Simulation summary

Formula; Symmetry; Functional; Result; lab value
Al(SeO3)Br·6H2O; R3c, no. 161; hybrid DFT (HSE06); calculated band gap 5.75 eV; -
P8Se12; P-1, no. 2; r2SCAN+D4; volume 28.7 Å3/atom; -
I2O3Si2; P321, no. 150; DFT-PBE; "mass per unit volume 2.78 g/cc; energy relative to competing phases 36 meV atom⁻¹; E_coh 4.91 eV/atom"; -
monoclinic double perovskite barium neodymium niobate; C2/m, no. 12; PET-OMat corrected by r2SCAN, by classical dynamics; mean linear thermal expansion coefficient from 300 to 1200 K by molecular dynamics with a DFT-corrected potential 10.3 10⁻⁶/K; -
Li2Hf3Os2In2; I4/mmm; DFT (r2SCAN); K0 78 GPa; -
CaGa2P2; P63/mmc, no. 194; DFT (r2SCAN); "mass per unit volume 3.83 g/cc; energy relative to competing phases -34 meV atom⁻¹; E_coh 3.72 eV/atom"; density = 3.853 g/cm³ (hexagonal, single crystal, 200 K, X-ray density)
Ag2CsTe2; I4/mmm, no. 139; r2SCAN+rVV10; "mass per unit volume 6.34 g/cc; energy relative to competing phases 30 meV atom⁻¹; E_coh 2.93 eV/atom; N(EF) 0.44 per eV per atom"; -
Lu2O2Te; I4/mmm, no. 139; DFT (r2SCAN); formation energy from the elements -3.15 eV/atom; -
B4Be24C11; Imm2, no. 44; r2SCAN+rVV10; calculated smallest valence-to-conduction band separation at the same k-point 0.48 eV; -
C2MnTh; Amm2, no. 38; DFT (r2SCAN); "site magnetic moment (max.) 2.39 Bohr magnetons; magnetization 0.00 T; modulus of the electron spin polarization P(EF) 0.0 %; energy by which FM order is favored over the best competing order -35 meV per magnetic atom"; -
AuO2Y; R-3m, no. 166; r2SCANh; volume 16.4 Å3/atom; -
Cu5F14; P-1, no. 2; DFT (r2SCAN); magnetization M 0.05 μB per atom; -